formula	case	functional	remark	reorganisation energy λ for q = 0, starting at the q = -1 equilibrium geometry [eV]	Huang–Rhys factor S for relaxation in charge state 0 from the geometry of charge state -1
monoclinic HfO2	substitutional In on the Hf site, N↑ − N↓ equivalent to 1 μB at q = 0 and 0 μB at q = -1	HSE06 hybrid DFT	the same atoms are lower as another defect; from an extrapolated curve; such values missed their lab check	1.13	34